{"formula": "interstitial Mg in amorphous Ru₅₀Zr₅₀", "case": "relaxed from the largest voids, mean over sites", "xc": "PBEsol on r2SCAN geometries", "remark": "not checked against measurements; a learned potential made the glass; some hops end in hardly any well", "solution energy at the saddle point of the lowest-barrier hop, relative to bulk Mg [eV]": 1.67}
{"formula": "interstitial W in amorphous W₂C", "case": "relaxed from the largest voids, mean over sites", "xc": "RPBE on r2SCAN geometries", "remark": "the same calculation in r2SCAN missed its lab check; a learned potential made the glass; the glass settled further at some sites; an estimate, as the glass settled further at some sites; a lower path may be missing; some hops don't start from their lowest state; single hops understate the barrier to diffusion", "solution energy at the saddle point of the lowest-barrier hop, relative to bulk W [eV]": 2.99}
{"formula": "interstitial In in amorphous WN", "case": "relaxed from the largest voids, mean over sites", "xc": "r2SCAN", "remark": "this method missed its lab check; a learned potential made the glass; the glass settled further at some sites; an estimate, as the glass settled further at some sites; other atoms move most in some hops; single hops understate the barrier to diffusion", "solution energy at the saddle point of the lowest-barrier hop, relative to bulk In [eV]": 4.15}
{"formula": "interstitial Ga in amorphous Ni₅₅W₄₅", "case": "relaxed from the largest voids, mean over sites", "xc": "r2SCAN", "remark": "not checked against measurements; a learned potential made the glass; other atoms move most in some hops", "solution energy at the saddle point of the lowest-barrier hop, relative to bulk Ga [eV]": 1.87}
{"formula": "an extra Ir atom in amorphous Ta36Si14N50", "case": "relaxed from the largest voids, mean over sites", "xc": "r2SCAN", "remark": "this method missed its lab check; a learned potential made the glass; the glass settled further at some sites; an estimate, as the glass settled further at some sites; single hops understate the barrier to diffusion", "solution energy at the saddle point of the lowest-barrier hop, relative to bulk Ir [eV]": 2.20}
{"formula": "interstitial Ge in amorphous Ni₅₀Zr₅₀", "case": "relaxed from the largest voids, mean over sites", "xc": "r2SCAN", "remark": "not checked against measurements; a learned potential made the glass; other atoms move most in some hops", "solution energy at the saddle point of the lowest-barrier hop, relative to bulk Ge [eV]": -0.10}
{"formula": "interstitial La in amorphous NbN", "case": "relaxed from the largest voids, mean over sites", "xc": "r2SCAN", "remark": "this method missed its lab check; a learned potential made the glass; other atoms move most in some hops; an estimate, as the glass settled further at some sites; single hops understate the barrier to diffusion", "solution energy at the saddle point of the lowest-barrier hop, relative to bulk La [eV]": 1.79}
{"formula": "interstitial Pt in amorphous Pd₈₀Si₂₀", "case": "relaxed from the largest voids, mean over sites", "xc": "PBEsol on r2SCAN geometries", "remark": "not checked against measurements; a learned potential made the glass; some hops end in hardly any well", "solution energy at the saddle point of the lowest-barrier hop, relative to bulk Pt [eV]": 1.35}
{"formula": "interstitial Re in amorphous W₂C", "case": "relaxed from the largest voids, mean over sites", "xc": "PBEsol on r2SCAN geometries", "remark": "the same calculation in r2SCAN missed its lab check; a learned potential made the glass; an estimate, as the glass settled further at some sites; the glass settled further at some sites; other atoms move most in some hops; single hops understate the barrier to diffusion", "solution energy at the saddle point of the lowest-barrier hop, relative to bulk Re [eV]": 2.81}
{"formula": "interstitial Ag in amorphous Ir₄₅Ta₅₅", "case": "relaxed from the largest voids, mean over sites", "xc": "RPBE on r2SCAN geometries", "remark": "not checked against measurements; a learned potential made the glass; other atoms move most in some hops", "solution energy at the saddle point of the lowest-barrier hop, relative to bulk Ag [eV]": 3.31}
{"formula": "interstitial Sb in amorphous Ru₇₂B₂₈", "case": "relaxed from the largest voids, mean over sites", "xc": "RPBE on r2SCAN geometries", "remark": "not checked against measurements; a learned potential made the glass; other atoms move most in some hops", "solution energy at the saddle point of the lowest-barrier hop, relative to bulk Sb [eV]": 2.99}
{"formula": "interstitial La in amorphous W₃₉Si₂₃N₃₈", "case": "relaxed from the largest voids, mean over sites", "xc": "RPBE on r2SCAN geometries", "remark": "the same calculation in r2SCAN missed its lab check; a learned potential made the glass; the glass settled further at some sites; some hops end in hardly any well; an estimate, as the glass settled further at some sites; single hops understate the barrier to diffusion", "solution energy at the saddle point of the lowest-barrier hop, relative to bulk La [eV]": 1.49}